| Formula | Case | Method | Remark | Result |
|---|---|---|---|---|
| reaction Ru(acac)2(CO)2* → Ru(CH3C(O)CHC(CH2)O)(acac)(CO)2* + H* on Ru(0001) precovered with 12.6 Si per nm² | 1.59 nm² cell, acac: acetylacetonate | harmonic transition-state theory on optB88-vdW//rev-vdW-DF2 | the same calculation in rev-vdW-DF2 missed its lab check on clean surfaces' barriers; the layer has a lower arrangement that the search missed; the barrier may be far too high, as the path may not begin at the reactant's lowest pose; the surface itself rearranges; the layer rearranges into a lower form than its reference; the search may have missed a lower arrangement of the layer; only an estimate, as no saddle converged; may be too fast, as any rise to the separated fragments isn't counted | log10 of the reaction probability per incident gas molecule at 300 °C -4.7 |
| reaction Mo(CH2CHCH2)Cp(CO)2* → Mo(CH2CHCH)Cp(CO)2* + H* on Mo(110) precovered with 1.7 CH2CHCH2 per nm² | 1.75 nm² cell | harmonic transition-state theory on r2SCAN+rVV10//rev-vdW-DF2 | the same calculation in rev-vdW-DF2 missed its lab check on clean surfaces' barriers; may be too fast, as any rise to the separated fragments isn't counted | base-10 logarithm of the reaction probability per incident gas molecule at 300 °C, if not blocked by the layer 0.0 |
| surface reaction *HCl → *Cl + *H on the Rh(111) surface already carrying 7.0 chlorine atoms per nm² | 1.01 nm² cell | harmonic transition-state theory on r2SCAN+rVV10//rev-vdW-DF2 | the same calculation in rev-vdW-DF2 missed its lab check on clean surfaces' barriers; any barrier to entering the layer is left out; the slab's lower magnetic state isn't used | base-10 logarithm of the reaction probability per incident gas molecule at 300 °C, if not blocked by the layer -3.0 |
| the reaction SiH3OC(CH3)(CHC(CH3)(O))* → SiH2OC(CH3)(CHC(CH3)(O))* + H* on Ir(211) | - | harmonic transition-state theory on optB88-vdW//rev-vdW-DF2 | the same calculation in rev-vdW-DF2 missed its lab check on barriers; it probably has a faster way to split; the saddle is mainly another motion than the bond's breaking | log10 of the reaction probability per incident gas molecule at 300 °C 0.0 |
| the reaction MoO2Cl2* → MoO2Cl* + Cl* on Si-terminated tetragonal MoSi2(112) precovered with 12.1 O per nm² | 1.24 nm² cell | harmonic transition-state theory on RPBE//rev-vdW-DF2 | the layer has a lower arrangement that the search missed; the saddle has no imaginary mode on a rigid slab; the surface itself rearranges; the layer rearranges into a higher form than its reference, and a lower one may exist; may include a further rebuilding of the surface; DFT didn't follow the whole path | base-10 logarithm of the reaction probability per incident gas molecule at 300 °C, if not blocked by the layer -30.9 |